crystal  symmetry  theory  remark  top optical phonon [cm⁻¹]
SrRh2As2  P21/c  GGA-PBEsol  without LO-TO splitting  269